Q: What does PBE give for orthorhombic HInO₂ (space group Pmn2₁, #31) ((001) plane strained biaxially by -3.6%, remaining dimensions unchanged)?
A: The energy relative to the unstrained cell is 26.44 meV/atom and the mean in-plane stress, positive in tension is -11.78 GPa.

Task: estimate the PBEsol result for zinc-blende SiGe ((001) plane strained biaxially by +1%).
Answer: energy relative to the unstrained cell 1.939 meV/atom and mean in-plane stress, positive in tension 1.490 GPa

Task: estimate the PBE result for monoclinic PbCu₂O₂ (space group C2/c, #15) ((010) plane strained biaxially by -2.25%, remaining dimensions unchanged).
Answer: energy relative to the unstrained cell 7.600 meV/atom and mean in-plane stress, positive in tension -3.296 GPa

Task: estimate the PBE result for YGaN2 (space group P3m1) (-1.2% biaxial strain in the (0001) plane) (remark: doubtful: it includes the strain energy of another functional's geometry).
Answer: energy relative to the unstrained cell 6.295 meV/atom

Task: estimate the GFN1-xTB (tight binding) result for orthorhombic Ga₂PAs (space group Pmn2₁, #31) ((001) plane strained biaxially by +2%, remaining dimensions unchanged).
Answer: energy relative to the unstrained cell 7.656 meV/atom and mean in-plane stress, positive in tension 2.538 GPa

Task: estimate the PET-OMat-S (machine-learned potential) result for Cd2SSe (space group P-4m2) (+1.5% biaxial strain in the (001) plane).
Answer: energy relative to the unstrained cell 1.696 meV/atom and mean in-plane stress, positive in tension 0.641 GPa

Q: What does SevenNet-l3i5 (machine-learned potential) give for orthorhombic Ga₂NbTi (space group Pmmm, #47) ((001) plane strained biaxially by -1.5%)?
A: The energy relative to the unstrained cell is 3.368 meV/atom and the mean in-plane stress, positive in tension is -2.228 GPa.

Task: estimate the PBE+D3(BJ) result for monoclinic ScB₇N₈ (space group Cm, #8) (+3% [010] uniaxial strain, lateral dimensions fixed).
Answer: energy relative to the unstrained cell 18.03 meV/atom and uniaxial stress, positive in tension 20.10 GPa

Task: estimate the PET-OMAD-S (machine-learned potential) result for Y2NP (space group R-3m) (-1.6% uniaxial strain along [1-100]).
Answer: energy relative to the unstrained cell 2.285 meV/atom and uniaxial stress, positive in tension -2.565 GPa

Q: What does AM05 give for tetragonal BST 50/50 (space group P4/mmm, #123) (ε_[001] = +0.8%, uniaxial)?
A: The energy relative to the unstrained cell is 0.655 meV/atom and the uniaxial stress, positive in tension is 2.128 GPa.

Task: estimate the non-SCC DFTB (tight binding) result for SiO2 (space group P1) (-0.5% biaxial strain in the (001) plane).
Answer: energy relative to the unstrained cell 0.178 meV/atom and mean in-plane stress, positive in tension -0.311 GPa

Task: estimate the PBE+U result for orthorhombic SnGeTi₂O₈ (space group Pmmm, #47) (ε_[001] = +0.8%, uniaxial) (remark: doubtful: it includes the strain energy of another functional's geometry).
Answer: energy relative to the unstrained cell -2.807 meV/atom

Q: What does PBE+D3 give for PbSn2C3 (space group P3m1) (-3% uniaxial strain along [0001], other dimensions held)?
A: The energy relative to the unstrained cell is 12.71 meV/atom and the uniaxial stress, positive in tension is -8.128 GPa.

Q: What does r2SCAN give for LaAgOS (space group P3m1) (+1.2% uniaxial strain along [1-100])?
A: The energy relative to the unstrained cell is 0.299 meV/atom and the uniaxial stress, positive in tension is 0.400 GPa.

Q: What does LDA give for a sheet of Bi3Sb3SeS2Te6 (-0.8% biaxial strain in its plane)?
A: The energy relative to the unstrained cell is 1.049 meV/atom and the mean in-plane stress, positive in tension is -0.679 N/m.

Task: estimate the SevenNet-0 (machine-learned potential) result for orthorhombic TiHfSr₂O₆ (space group Pmm2, #25) ((001) plane strained biaxially by -2.4%).
Answer: energy relative to the unstrained cell 14.07 meV/atom and mean in-plane stress, positive in tension -6.386 GPa